With r2SCAN+U+rVV10, we obtain for RbPbCrCl$_6$ (space group P312) a maximum integrated spin magnetization within an atomic sphere of 2.74 μB.
With r2SCAN+rVV10, we obtain for C$_5$H$_6$NO$_7$V$_3$ (space group P2$_1$) a maximum integrated spin magnetization within an atomic sphere of 0.62 μB and a ΔE (lowest non-altermagnetic order minus lowest altermagnetic order) of -0.7 meV per magnetic atom.